Calculated properties

perovskite-phase SrTiO3 with Ca occupying 4 of the Sr sites in 8 formula units, one quasi-random cell, (001) film at -1% biaxial strain, space group Pm
functional: r2SCAN+rVV10
remark: not checked against measurements; for one orientation of the dopants
greatest distance of any O atom from its ideal site: 0.39 Å

perovskite-phase SrTiO3 with Ba occupying 3 of the Sr sites in 8 formula units, SQS, no configurational averaging, zero stress, space group: Cm
functional: r2SCAN+rVV10
remark: not checked against measurements
greatest distance of any O atom from its ideal site: 0.07 Å

perovskite CaTiO3 with 1 Ti replaced by Al and 1 O by F in a supercell of 8 formula units, space group P1, fully optimized lattice, most stable atomic arrangement found
functional: r2SCAN+rVV10
remark: not checked against measurements
greatest distance of any O atom from its ideal site: 0.46 Å
greatest distance of any F atom from its ideal site: 0.44 Å

perovskite SrTiO3 with 1 Hf for Ti in 8 formula units, stress-free, space group R3
functional: r2SCAN+rVV10
remark: not checked against measurements
greatest distance of any O atom from its ideal site: 0.28 Å

anatase TiO2 co-doped with 1 Al and 1 Sb on Ti sites per 8 formula units, lowest-energy configuration found, relaxed to zero stress, space group P-42m
functional: r2SCAN+rVV10
remark: not checked against measurements
greatest distance of any O atom from its ideal site: 0.06 Å

perovskite-phase SrTiO3 with Zr occupying 6 of the Ti sites in 8 formula units, single stress-free SQS cell, P21
functional: r2SCAN+rVV10
remark: not checked against measurements
greatest distance of any O atom from its ideal site: 0.55 Å

(110)-stacked superlattice of perovskite-structured SrTiO3 and SrZrO3, layer thicknesses of 1 and 1 cation planes, stress-free P21 structure
functional: r2SCAN+rVV10
remark: not checked against measurements
greatest distance of any O atom from its ideal site: 0.35 Å

(111)-stacked superlattice of perovskite-structured SrTiO3 and BaTiO3, 2 and 2 cation planes in turn, stress-free, space group Cm
functional: r2SCAN+rVV10
remark: not checked against measurements
greatest distance of any O atom from its ideal site: 0.05 Å

perovskite SrTiO3 with 7 Zr for Ti in 8 formula units, one quasi-random cell, stress-free, space group P-1
functional: r2SCAN+rVV10
remark: not checked against measurements
greatest distance of any O atom from its ideal site: 0.50 Å

defective SrTiO3 in the perovskite structure with 1 O vacancy and 2 Ti-site Y per 4 f.u., lowest-energy configuration found, zero stress, space group Pm
functional: r2SCAN+rVV10
remark: not checked against measurements
greatest distance of any O atom from its ideal site: 0.57 Å

anatase TiO2 with 1 Al for Ti and 1 Ta for Ti in 8 formula units, lowest arrangement found, stress-free, space group P-42m
functional: r2SCAN+rVV10
remark: not checked against measurements
greatest distance of any O atom from its ideal site: 0.04 Å

anatase TiO2 co-doped with 1 Ga and 1 P on Ti sites per 16 formula units, space group P1, fully optimized lattice, most stable atomic arrangement found
functional: r2SCAN+rVV10
remark: not checked against measurements
greatest distance of any O atom from its ideal site: 0.61 Å